{"formula": "AlAs", "case": "(110) film, about 8 Å thick, with P for the outermost As", "xc": "DFT (PBEsol)", "ionisation energy [eV]": 5.55}
{"formula": "zinc-blende CdS", "sg": "F-43m", "case": "(110) surface, 12.6 Å film", "xc": "HSE06@PBE", "ionisation energy [eV]": 6.67, "lab value": "CdS (phase not stated): ionisation energy = 6.7 eV (single crystal, (110) face, 1x1 surface)"}
{"formula": "zincblende GaAs", "case": "(110) slab, t_film = 8.1 Å", "xc": "r2SCAN meta-GGA", "ionisation energy [eV]": 5.26, "lab value": "ionisation energy = 5.5 eV (zinc blende, single crystal, (110) face, cleaved in UHV)"}
{"formula": "ZnTiO3", "sg": "Pna21", "case": "(010) surface, 5.1 Å film", "xc": "PBE+U", "ionisation energy [eV]": 6.37}
{"formula": "ordered Ga0.4Al0.6As", "sg": "No. 8", "case": "(11-20) slab, t_film = 8.0 Å", "xc": "r2SCAN meta-GGA", "ionisation energy [eV]": 5.49}
{"formula": "Sn3Ge2Si", "sg": "No. 156", "case": "(11-20) slab, 4.3 Å film with H-terminated surfaces", "xc": "DFT (PBE)", "ionisation energy [eV]": 5.09}
{"formula": "ordered Cd0.5Zn0.5S", "sg": "No. 160", "case": "(11-20) slab, t_film = 7.9 Å", "xc": "HSE06@PBE", "ionisation energy [eV]": 6.78}
{"formula": "SnSi2Ge3", "sg": "No. 119", "case": "(100) slab, 6.1 Å film with H-terminated surfaces", "xc": "DFT (PBE)", "ionisation energy [eV]": 4.52}
{"formula": "Bi3SbS6", "case": "sheet", "xc": "PBEsol+D3(BJ)", "remark": "doubtful", "ionisation energy [eV]": 6.40}
{"formula": "BiSbTe3", "sg": "No. 12", "case": "sheet, 2 layers thick", "xc": "optB86b-vdW", "ionisation energy [eV]": 4.95}
{"formula": "SnBiSbTe4", "sg": "R3m", "case": "sheet, 2 layers", "xc": "HSE06 hybrid DFT", "remark": "doubtful", "ionisation energy [eV]": 4.94}
{"formula": "WSSe", "sg": "No. 156", "case": "sheet, 3 layers thick", "xc": "vdW-DF-cx", "remark": "doubtful", "ionisation energy [eV]": 5.68}